Simulation summary

When the recoil ejection of Br from the surface of H-terminated Si(100)-(2×1) (initially one H per dimer atom) with 3.4 H atoms per nm² replaced by Br (topmost Br, bonded to 1 surface Si atom, initial velocity along the outward normal, 1.18 nm² supercell, T = 0 K) is calculated with r2SCAN molecular dynamics (remark: this method missed its lab check on differences between elements' cohesive energies), the recoil energy at the ejection threshold is 4.89 eV and the ratio of the threshold recoil energy T_th to the fixed-atom removal energy E_rem is 1.34.